Simulation summary

[DFT (PBE)] MgSnN2 (magnesium tin nitride) [P3m1, trigonal], lattice fixed to that of MgGeN2: polycrystalline shear modulus in the Voigt-Reuss-Hill approximation = 48.24 GPa, E_Hill = 134.9 GPa, elastic modulus C11 = 316.4 GPa, elastic modulus C12 = 195.9 GPa, elastic modulus C13 = 161.0 GPa
[PET-OMat-S (machine-learned potential)] tantalum molybdenum nitride (TaMo2N3) [P-6m2, hexagonal]: elastic modulus C44 = 134.5 GPa